DFT results

Compound; System; Theory; Remark; Shortest bond from adsorbate Cl to surface Rh [angstrom]; Largest change in Si–Cl bond distance upon adsorption [angstrom]; Largest change in Si–C bond distance upon adsorption [angstrom]
SiMe2Cl2 adsorbed on bare Rh(111); non-dissociative adsorption, θ = 1.01 nm⁻²; r2SCAN+rVV10; at best metastable, as a reacted form is lower in r2SCAN+rVV10; 2.60; 0.025; -0.010